DFT results

Calculations on ordered Zr0.5Ti0.5GeO4 (space group Immm) with r2SCAN+D3(BJ)-ATM (remark: doubtful: the cell and its end members may not have kept one structure) yield a formation energy referenced to the Cmmm phases of TiGeO4 and ZrGeO4 of 7.485 meV/atom.